Task: estimate the r2SCAN with a full core hole result for an O atom (neighbours Zn at 1.94 Å (which has 4 O), Zn at 1.96 Å (4 O), Zn at 2.00 Å (4 O), In at 2.20 Å (6 O)) in amorphous In-Zn mixed oxide with a molar In-to-Zn ratio of 1:5 (pristine, quenched model 1, 1 eV broadening, energies calibrated against the measured ZnO peak) (remark: not checked against measurements; a learned potential made the glass).
Answer: X-ray absorption cross-section σ at O K-edge peak 1 of 2 1.15 Mb and absolute height of the 2nd of 2 peaks in the oxygen K-edge absorption spectrum 0.34 Mb

Q: What does r2SCAN on HSE06 geometries give for a Ga substitutional on Hf complexed with a W substitutional on Hf in HfZrO₄ (HZO) [No. 7] (polar orthorhombic phase, Hf and Zr in alternate (001) planes, charge -1, spin 1, about C1 symmetry, nucleus: O with 1 W at 1.99 Å and 2 Zr at 2.03 to 2.14 Å, 1.99 Å from the atom with the most spin)?
A: The electric quadrupole interaction constant eQV_zz/h of O-17 is -2.44 MHz and the ∫(ρ↑ − ρ↓) dV over the atom's Voronoi cell is 0.070 electrons.

Task: estimate the HSE06 on r2SCAN+rVV10 geometries result for Sr₅Ti₄O₁₃ in the Ruddlesden-Popper structure with 1 substitutional Zr on the Ti sublattice per 2-formula-unit cell (fully relaxed, space group C2) (remark: not checked against measurements).
Answer: calculated VBM–CBM gap 3.4 eV

Q: What does binary-encounter-Bethe (BEB) theory on G0W0 levels//ωB97X-D3(BJ) give for gaseous GaH2F (name: fluorodihydridogallium) (remark: this method missed its lab check)?
A: The peak total electron-impact ionisation cross-section is 4.94 Å².

Task: estimate the r2SCAN ΔSCF on HSE06 geometries result for an O atom (bonded to 3 Zr at 2.07 to 2.15 Å; 2.0 Å from the defect's centre; 3.9 Å into the amorphous ZrO2 from the interface) at an O vacancy (charge +2; 5.7 Å into the amorphous ZrO2 from the interface) in a stack of a-ZrO₂-coated a-Al₂O₃ (remark: atoms' shifts narrowly missed their lab check; one small model of the interface; includes a wider rearrangement of the stack).
Answer: O 1s core-level shift relative to the same atom in the defect-free structure 1.13 eV

Q: What does PBEsol ΔSCF on r2SCAN+rVV10 geometries give for an N atom (in C6H18N3Ta; bonded to 2 C and Ta; one of 3 alike) of the adsorbed product of the step O-H* + O-Ta(NMe2)4* → (O)2Ta(NMe2)3* + HNMe2 (earlier: Ta(NMe2)5 binds at O-H and loses NMe2 as HNMe2) on amorphous Ta₂O₅ surface with OH at an areal density of 4.7 nm⁻² (adsorption density 0.79 nm⁻²) (remark: not checked against measurements; one small patch, and a learned potential made the glass; the surface is metastable, as it has a lower form; the product may have lower forms)?
A: The N 1s core-level shift vs. N bonded to 2 C and Ta in gas-phase Ta(NMe2)5, averaged over 5 such atoms is 0.67 eV.

Q: What does PBEsol ΔSCF on HSE06 geometries give for an Al atom (bonded to 4 O at 1.73 to 1.85 Å; 2.5 Å from the defect's centre; 5.1 Å into the amorphous Al2O3 from the interface) at an O vacancy with added F (charge +1; 5.1 Å into the amorphous Al2O3 from the interface) in a stack of amorphous Al2O3 on amorphous In3GaZn2O8 (remark: atoms' shifts narrowly missed their lab check; one small model of the interface; the frozen core made Al's shifts 12% off in test molecules)?
A: The ΔBE(Al 2p) vs. the interior mean of defect-free amorphous Al₂O₃ is 0.46 eV, the Al 2p ΔBE (initial-state part, ref. mean BE inside a-Al₂O₃ without the defect) is 0.37 eV and the core-hole relaxation contribution to the Al 2p chemical shift vs. the defect-free a-Al₂O₃ interior average is 0.09 eV.

Task: estimate the r2SCAN+rVV10 on rev-vdW-DF2 geometries result for an ordered monolayer of the alcohol C10H5F17O (R-OH → RO* + H*, R = 1H,1H,2H,2H-perfluorodecyl, H* on a surface anion) on clean rutile SnO₂(110) (packing density 3.11 molecules/nm², 2 per supercell) (remark: this kind of calculation missed its lab check; sensitive to the slab's thickness; such changes were mostly too negative).
Answer: Φ_coated − Φ_uncoated (step in E_vac at zero band bending) 0.08 eV

Task: estimate the LDA result for a parallel bilayer of GaSe-type AlS on HfS2 in AbC BccB stacking (sites lettered from the bottom, anions in capitals, strained to a common lattice) (remark: not checked against measurements).
Answer: VBM energy with the top-side vacuum level set to zero -6.284 eV and conduction band minimum relative to the top vacuum level -5.437 eV

Task: estimate the rev-vdW-DF2 result for Rh(C2H4)2Cp adsorbed on Rh(211) precovered with 11.2 H per nm² (supercell area of 1.78 nm²).
Answer: shortest Rh-Rh bond length at the adsorbate/surface interface 2.64 Å, d(C_ads–Rh_surf), shortest 2.10 Å, longest Rh-C bond length in the adsorbate 2.30 Å and max. C-C bond length (adsorbate) 1.49 Å

Q: What does r2SCAN+rVV10 give for the W(110)/wz-AlN(0001)/W(110) heterostructure under short-circuit conditions (8 cation planes thick, bcc W strained to fit the film, abrupt single-domain model, polarized from bottom to top, with one N vacancy in the layer of cation plane 6 from the bottom, one per 42 Å², neutral cell, planes counted from the interface that the polarization points away from) (remark: not checked against measurements)?
A: The out-of-plane polar off-centering of cations relative to anions in cation plane 8 is 0.71 Å.

Q: What does r2SCAN+rVV10 give for diamond(100)-(2×1), with one H on each dimer atom, after replacing 1.0 H per nm² by Cl (1.01 nm² supercell) (remark: this method missed its lab check on level shifts)?
A: The HOMO level of the slab's upper half relative to vacuum is -4.80 eV and the E_LUMO − E_vac for the upper half of the slab is -0.55 eV.